Q: What does HSE06 on r²SCAN geometries give for a Ga atom (neighbours O at 1.82, 1.90, 1.92 and 1.96 Å; H at 1.75 Å; nearest metal Ga at 2.86 Å; 1.75 Å from the defect) at interstitial H (charge 0; as H on metal; nearest metals Ga at 1.8 Å, Ga at 2.2 Å, Ga at 2.6 Å, Ga at 2.8 Å and Ga at 3.4 Å) in a-Ga2O3 (remark: a learned potential made the glass; this form is never the stable one in HSE06)?
A: The s-orbital spin population in the atom's PAW sphere is -0.011 electrons, the p-projected spin density integrated over the atomic PAW sphere is 0.010 electrons and the l = 2 spin population in the atom's PAW augmentation sphere is 0.026 electrons.

Task: estimate the LAK on r²SCAN geometries result for an O atom (neighbours Ga at 2.03 Å (which has 5 O), Ga at 2.07 Å (5 O), In at 2.08 Å (5 O), In at 2.20 Å (6 O); 2.53 Å from the defect) at an O vacancy holding two H (charge +1; as two H on metals; the missing O was bonded to 3 In and 1 Zn; nearest metals Zn at 1.7 Å, In at 2.3 Å, In at 2.3 Å, In at 2.5 Å and Zn at 3.0 Å) in amorphous InGaZnO4 (remark: a learned potential made the glass; the structure isn't a minimum in HSE06; this form is never the stable one in HSE06).
Answer: s-orbital spin population in the atom's PAW sphere 0.002 electrons and p-projected spin density integrated over the atomic PAW sphere 0.056 electrons

Task: estimate the LAK on r²SCAN geometries result for an H atom (neighbours In at 1.85 Å (which has 4 O), In at 1.94 Å (4 O); nearest O at 2.70 and 2.71 Å) at an O vacancy holding one H (charge 0; as H on metal; the missing O was bonded to 3 In; nearest metals In at 1.9 Å, In at 2.1 Å, Ga at 3.2 Å, In at 3.3 Å and In at 3.5 Å) in amorphous In-Ga-O with In:Ga = 1:1 (remark: a learned potential made the glass; it may ionize in a larger cell; this form is never the stable one in HSE06).
Answer: s-orbital spin population in the atom's PAW sphere 0.002 electrons

Q: What does HSE06 on r²SCAN geometries give for an O atom (neighbours In at 2.04 Å (which has 4 O), In at 2.22 Å (6 O), In at 2.29 Å (6 O), In at 2.42 Å (6 O); 3.42 Å from the defect) at an O vacancy (charge +1; the missing O was bonded to 4 In; nearest metals In at 2.0 Å, In at 2.2 Å, In at 2.3 Å, In at 2.7 Å and In at 3.4 Å) in a-In2O3 (remark: a learned potential made the glass; it may ionize in a larger cell; this form is never the stable one in HSE06)?
A: The s-orbital spin population in the atom's PAW sphere is 0.003 electrons and the p-projected spin density integrated over the atomic PAW sphere is 0.033 electrons.

Q: What does HSE06 on r²SCAN geometries give for a Zn atom (neighbours O at 1.94, 1.95 and 2.01 Å; nearest metal Zn at 2.97 Å; 1.95 Å from the defect) at an O vacancy (charge +1; the missing O was bonded to 1 Ga and 2 Zn; nearest metals Ga at 1.8 Å, Zn at 2.0 Å, Zn at 2.7 Å, Zn at 2.8 Å and Zn at 2.8 Å) in amorphous Ga-Zn-O with Ga:Zn = 1:5 (remark: a learned potential made the glass; this form is never the stable one in HSE06)?
A: The s-orbital spin population in the atom's PAW sphere is 0.016 electrons, the p-projected spin density integrated over the atomic PAW sphere is 0.026 electrons and the l = 2 spin population in the atom's PAW augmentation sphere is 0.011 electrons.

Q: What does LAK on r²SCAN geometries give for an O atom (neighbours Ga at 1.86 Å (which has 3 O), Ga at 1.91 Å (4 O), In at 2.11 Å (5 O); 2.32 Å from the defect) at an O vacancy (charge +1; the missing O was bonded to 1 In, 1 Ga and 1 Zn; nearest metals Ga at 1.7 Å, Zn at 2.0 Å, In at 2.5 Å, Ga at 3.1 Å and In at 3.5 Å) in amorphous multicomponent oxide with In, Ga and Zn cations in a mole ratio of 1:3:2 (remark: a learned potential made the glass; this form is never the stable one in HSE06)?
A: The s-orbital spin population in the atom's PAW sphere is 0.007 electrons and the p-projected spin density integrated over the atomic PAW sphere is 0.050 electrons.

Q: What does HSE06 on r²SCAN geometries give for a Ga atom (neighbours O at 1.75, 1.83 and 1.83 Å; nearest metal Zn at 2.66 Å; 2.08 Å from the defect) at an O vacancy holding one H (charge 0; as H on metal; the missing O was bonded to 2 Ga and 2 Zn; nearest metals Zn at 1.9 Å, Ga at 2.1 Å, Ga at 2.1 Å, Zn at 2.3 Å and Zn at 3.2 Å) in amorphous Ga-Zn-O with Ga:Zn = 1:1 (remark: a learned potential made the glass; this form is never the stable one in HSE06)?
A: The s-orbital spin population in the atom's PAW sphere is 0.026 electrons, the p-projected spin density integrated over the atomic PAW sphere is 0.074 electrons and the l = 2 spin population in the atom's PAW augmentation sphere is 0.021 electrons.

Q: What does LAK on r²SCAN geometries give for a Ga atom (neighbours O at 1.80, 1.90 and 1.95 Å; nearest metal Ga at 2.87 Å; 4.85 Å from the defect) with the most spin in its sphere at an O vacancy holding one H (charge 0; as H on metal; the missing O was bonded to 2 Ga and 1 Zn; nearest metals Zn at 1.6 Å, Ga at 1.9 Å, Ga at 2.2 Å, Zn at 3.3 Å and Zn at 3.6 Å) in amorphous Ga-Zn-O with Ga:Zn = 2:1 (remark: a learned potential made the glass; this form is never the stable one in HSE06)?
A: The s-orbital spin population in the atom's PAW sphere is 0.072 electrons, the p-projected spin density integrated over the atomic PAW sphere is 0.091 electrons and the l = 2 spin population in the atom's PAW augmentation sphere is 0.015 electrons.

Task: estimate the LAK on r²SCAN geometries result for a Zn atom (neighbours O at 1.90, 1.94 and 2.07 Å; nearest metal Zn at 2.76 Å; 1.7 Å from the defect) at an O vacancy (charge +1; the missing O was bonded to 1 In and 3 Zn; nearest metals Zn at 1.7 Å, Zn at 1.7 Å, Zn at 1.9 Å, In at 2.4 Å and Ga at 3.6 Å) in amorphous multicomponent oxide with In, Ga and Zn cations in a mole ratio of 1:1:4 (remark: a learned potential made the glass; this form is never the stable one in HSE06).
Answer: s-orbital spin population in the atom's PAW sphere 0.012 electrons, p-projected spin density integrated over the atomic PAW sphere 0.028 electrons and l = 2 spin population in the atom's PAW augmentation sphere 0.021 electrons

Task: estimate the HSE06 on r²SCAN geometries result for an In atom (neighbours O at 2.11, 2.13, 2.14, 2.15 and 2.24 Å; nearest metal Zn at 3.23 Å; 5.23 Å from the defect) at an O vacancy (charge +1; the missing O was bonded to 2 Ga and 2 Zn; nearest metals Ga at 1.9 Å, Zn at 2.4 Å, Zn at 2.4 Å, Ga at 2.7 Å and Ga at 3.5 Å) in amorphous multicomponent oxide with In, Ga and Zn cations in a mole ratio of 1:3:6 (remark: a learned potential made the glass; this form is never the stable one in HSE06).
Answer: s-orbital spin population in the atom's PAW sphere 0.001 electrons, p-projected spin density integrated over the atomic PAW sphere 0.000 electrons and l = 2 spin population in the atom's PAW augmentation sphere 0.000 electrons

Task: estimate the r2SCAN result for an O atom (neighbours Ga at 1.84 Å (which has 4 O), Ga at 1.84 Å (3 O), In at 2.19 Å (6 O); 2.59 Å from the defect) at an O vacancy (charge +1; the missing O was bonded to 3 Ga; nearest metals Ga at 1.7 Å, Ga at 1.8 Å, Ga at 2.3 Å, Ga at 2.7 Å and Ga at 3.4 Å) in amorphous In-Ga-O with In:Ga = 1:5 (remark: a learned potential made the glass; the structure isn't a minimum in HSE06; this form is never the stable one in HSE06).
Answer: s-orbital spin population in the atom's PAW sphere 0.006 electrons and p-projected spin density integrated over the atomic PAW sphere 0.059 electrons

Task: estimate the LAK on r²SCAN geometries result for an In atom (neighbours O at 2.13, 2.14, 2.19, 2.19, 2.27 and 2.37 Å; nearest metal Zn at 2.87 Å; 4.28 Å from the defect) at an O vacancy (charge +1; the missing O was bonded to 1 In and 2 Zn; nearest metals Zn at 1.8 Å, In at 2.0 Å, Zn at 2.3 Å, Zn at 3.4 Å and Zn at 3.5 Å) in amorphous In-Zn-O with In:Zn = 1:1 (remark: a learned potential made the glass; this form is never the stable one in HSE06).
Answer: s-orbital spin population in the atom's PAW sphere -0.001 electrons, p-projected spin density integrated over the atomic PAW sphere -0.002 electrons and l = 2 spin population in the atom's PAW augmentation sphere 0.000 electrons